crystal; case; functional; remark; result
Si–N bond cleavage in the silicon nitride cluster model Si(NH2)(OH)2-NH2 by two HF molecules in aqueous solution; 3 further explicit waters, etchant at 1 mol/L, its parts already together, associative path; DLPNO-CCSD(T)/CBS//B3LYP-D4 plus ωB97M-V/SMD solvation; "this method missed its lab check; the change with temperature is unreliable; ωB97M-V's Si-N barriers are far below those from measured etch rates"; log10 of the per-bond transition state theory rate in s⁻¹ at 80 °C with 1 M preformed etchant complex 7.0
zinc-blende Zn0.67Mg0.33O doped with 4.17% Li on the cation sublattice and compensated by 2.08% vacancies on the O sublattice; stress-free, one quasi-random Zn30Mg16Li2O47 cell; r2SCAN+rVV10; not checked against measurements; a lattice parameter 4.546 Å
structurally amorphous Ta54Al36N10; melt-quenched; r2SCAN on PBEsol geometries; a learned potential made the glass; "approx. PDOS_Ta(E_F)/ΣPDOS(E_F) 93 %; approx. PDOS_Al(E_F)/ΣPDOS(E_F) 5 %; approx. PDOS_N(E_F)/ΣPDOS(E_F) 2 %"
pristine (100) face of TiN; ordered monolayer of C6H6O (R-OH → RO* + ½ H2, R = phenyl); BEEF-vdW on rev-vdW-DF2 geometries; "not checked against measurements; a small difference, which magnifies errors; at one density or more, a ring has leant over, and binds through its carbons"; differential reaction energy per molecule from 3.20 to 3.74 molecules/nm² (negative = favorable) -1.3 eV